Computed values

Formula, Symmetry, System, Theory, Remark, Result
V2Cr4C3N3, "P3m1, trigonal", -, HSE, -, electronic DOS in a window of about ±0.4 eV centered on the Fermi energy 0.213 states/eV per atom
manganese ditelluride (MnTe2), "Cmce, orthorhombic", -, v2-sregTM, -, net magnetic moment μ 1.0 Bohr magnetons per atom
Mg3Cd2HgSe6, "P3m1, trigonal", -, PBEsol0, -, calculated lowest direct bandgap 2.180 eV
Ca2CdO2I2, C2/m, -, DFT-LDA, -, cell volume per atom 22 Å^3/atom
neptunyl difluoride (NpO2F2), "R-3m, rhombohedral", -, LDA+U, -, maximum spin magnetic moment on a single atom 1.133 Bohr magnetons
chromium gallium carbide MAX phase, -, uniaxially strained by +1% along [0001], PBEsol+DMFT, -, largest persistent d-electron local moment in the paramagnet 0.373 Bohr magnetons; max. instantaneous d moment 1.960 Bohr magnetons; QP mass enhancement 1.368
Fe2PdAl2B2, "Cmmm, orthorhombic", -, GGA-PBEsol, -, largest Pd–ligand distance in the first coordination shell 2.876 Å
InBAl2N4, "P3m1, trigonal", -, AK13, -, calculated lowest direct bandgap 1.652 eV
PbSn2S3, "P-3m1, trigonal", uniaxially strained by -0.75% along [1-100], r²SCAN, -, mean ε_trans 0.223 %
Sc5PdSi4, "P4/mmm, tetragonal", -, PBEsol+DMFT, -, largest persistent d-electron local moment in the paramagnet 0.019 Bohr magnetons; max. instantaneous d moment 0.767 Bohr magnetons; QP mass enhancement 1.001
LaLuCu2O5, "Cm, monoclinic", uniaxially strained by +3.6% along [010], r²SCAN, -, cell volume per atom 13 Å^3/atom
Co3Ti2Si, "P-3m1, trigonal", -, DFT-LDA, doubtful, cell volume per atom 12 Å^3/atom
SnPtS4, "C2/m, monoclinic", -, rev-vdW-DF2, -, polycrystalline shear modulus in the Voigt-Reuss-Hill approximation 27.68 GPa; Hill-averaged Young's modulus 68.71 GPa; Poisson's ratio (Voigt–Reuss–Hill average) 0.241; directionally averaged hole effective mass (harmonic mean) 0.547 m_0
Mn2Au10AlIn, I4/mmm, no spin, GGA-PBEsol, -, cell volume per atom 18 Å^3/atom
CdIrNiGa, F-43m, -, PET-OMat-S (machine-learned potential), -, heat of formation -0.1 eV per atom
NiAgPd2In2, P3m1, -2% biaxial strain in the (11-20) plane, TM, -, electronic DOS in a window of about ±0.2 eV centered on the Fermi energy 0.439 states/eV per atom
MgBi2Te4, "R-3m, rhombohedral", -, rev-vdW-DF2, -, cell volume per atom 32 Å^3/atom
Sc6SnGeN, F-43m, -, DFT-LDA, -, electronic DOS in a window of about ±0.2 eV centered on the Fermi energy 1.020 states/eV per atom
Hf2TiGe2, "P4/mbm, tetragonal", -, PET-OMat-S (machine-learned potential), -, K_0 133 GPa
C11H15CuCl2N2O2, "P1, triclinic", under 4 GPa pressure, PBEsol+DMFT, -, largest persistent d-electron local moment in the paramagnet 0.045 Bohr magnetons; max. instantaneous d moment 0.739 Bohr magnetons
RhSbTe, Pmn21, -, GGA-PBEsol, -, electronic DOS in a window of about ±0.2 eV centered on the Fermi energy 0.187 states/eV per atom
MnFe3PdNi3, "Imm2, orthorhombic", -, SevenNet-l3i5 (machine-learned potential), -, heat of formation 0.0 eV per atom
RuPd3, "Pm-3m, cubic", -, TM, doubtful, average Fermi velocity 3.326 10⁵ m/s
Sc2MnS, "Cmcm, orthorhombic", -, GGA-PBEsol, -, electronic DOS in a window of about ±0.2 eV centered on the Fermi energy 0.969 states/eV per atom